Simulation summary

| formula | symmetry | theory | C44 [GPa] | isotropic Poisson ratio (VRH) | longitudinal wave velocity of the polycrystalline aggregate [km/s] | transverse sound velocity vt of the polycrystalline aggregate [km/s] | ΘD (elastic) [K] |
|---|---|---|---|---|---|---|---|
| gadolinium molybdenum oxide Gd₂MoO₆ | I-42m | PET-OMat-S (machine-learned potential) | 35.29 | 0.342 | 5.185 | 2.542 | 344.3 |
| hafnium ruthenium germanide HfRuGe | P-6m2 | PET-OMAD-S (machine-learned potential) | 51.86 | 0.345 | 4.663 | 2.267 | 299.9 |
| Ag3Ni3Al | R3m | SevenNet-l3i5 (machine-learned potential) | 22.63 | 0.381 | 4.019 | 1.762 | 242.3 |
| rubidium magnesium antimonide RbMg₄Sb₃ | P4/mmm | PBE0 | 5.18 | 0.277 | 3.246 | 1.803 | 189.8 |